DFT results

Calculations on a Zn atom (with a share of the trapped electrons; neighbours O at 1.93, 1.94 and 2.15 Å; nearest metal In at 2.64 Å; 1.76 Å from the defect) at an O vacancy holding one H (charge -1; as H on metal; the missing O was bonded to 2 In, 1 Ga and 1 Zn; nearest metals Zn at 1.8 Å, In at 1.8 Å, Zn at 2.5 Å, In at 2.7 Å and In at 3.5 Å) in amorphous indium gallium zinc oxide with an atomic ratio of In:Ga:Zn = 4:1:1 with r2SCAN meta-GGA (remark: such values missed their lab check; a learned potential made the glass; it may ionize in a larger cell; metals trap two of the electrons, and in HSE06 such forms are almost never as stable as charge +1) yield a quadrupole coupling C_Q of ⁶⁷Zn of 23.3 MHz and a field-gradient asymmetry η of 0.42. With r²SCAN on r²SCAN+rVV10 geometries, we obtain for a C atom (bonded to H and 2 C; one of 6 alike) of intact adsorbed MgCp2 on InGaZnO4 (amorphous, bare surface) (θ = 0.86 nm⁻²) (remark: one small patch, and a learned potential made the glass; partly dissociated, with a bond stretched by over 18%; at best metastable, as a reacted form is lower) a Bader charge of C (ground state) of -0.18 e, a Bader charge of C (with the core hole, counting its charge) of -1.25 e, an adsorbate's gain of Bader electrons with the core hole (which overstates the charge transfer) of 0.19 and a range of the initial-state C 1s shifts over the like atoms (highest less lowest) of 1.06 eV. With LAK on r²SCAN geometries, we obtain for an In atom (bonded to 5 O at 2.06 to 2.30 Å) in amorphous indium gallium zinc oxide with an atomic ratio of In:Ga:Zn = 1:1:2 (quenched, defect-free, sample ID 6) (remark: such values missed their lab check, which had only other elements; a learned potential made the glass) a quadrupole coupling C_Q of ¹¹⁵In of -138 MHz. Calculations on a pair of neutral Ca and Mn atoms in vacuum (lowest potential curve found, separated-atom asymptote set to zero) with scalar-relativistic MP2 (remark: not checked against measurements) yield an interaction energy (0.25 Å apart) of 5921.2 eV, an interaction energy (0.3 Å apart) of 3842.2 eV, an interaction energy (0.35 Å apart) of 2573.9 eV, an interaction energy (0.4 Å apart) of 1790.6 eV, an interaction energy (0.45 Å apart) of 1294.0 eV and an interaction energy (0.5 Å apart) of 965.6 eV. With r²SCAN + harmonic transition-state theory, we obtain for interstitial N (N_i) diffusion in Cu (space group Fm-3m, no. 225) (p(NH3) = p(H2) = 1 bar, assuming a dilute solution and no compound formation) (remark: this method missed its lab check on diffusivities) a log10 of the permeability in atoms/(m s) (100 °C) of -25.8, a log10 of the permeability in atoms/(m s) (400 °C) of -3.3 and a log10 of the permeability in atoms/(m s) (800 °C) of 7.4. Calculations on rutile TiO2 with 1 Mg_Ti and 1 V_O per 8-f.u. cell (most stable configuration found, (001)-oriented film, 0% in-plane biaxial strain, Cm symmetry, axes of the ideal rutile cell, a ≤ b) with DFT-LDA (remark: not checked against measurements; undoped rutile TiO2 comes out much too soft; includes local shifts around the defects) yield a mean polar displacement of Ti along a of 0.004 Å, a mean polar displacement of Ti along b of 0.004 Å and a mean polar displacement of Ti along c of 0.094 Å. With r2SCAN meta-GGA, we obtain for Cu-site In in CuAl2 (space group I4/mcm, no. 140) (remark: not checked against measurements) a formation energy relative to that of In's most stable site (extreme Cu-rich limit, where a native defect costs no energy) of 1.89 eV, a formation energy relative to that of In's most stable site (extreme Al-rich limit, where a native defect costs no energy) of 0.56 eV and a formation energy relative to that of In's most stable site (chemical potentials midway between their two extremes) of 1.22 eV. Calculations on the complex formed by C-site O and interstitial O in 4H-SiC (4H polytype, charge +1, spin 1/2, on the hexagonal site of C, about Cs symmetry, nucleus: O with 1 C at 1.43 Å and 1 Si at 1.59 Å, part of the defect, 2.39 Å from the atom with the most spin) with HSE06 hybrid DFT (remark: this charge is never the stable one) yield a net p spin on the atom (in its PAW sphere) of 0.014 electrons.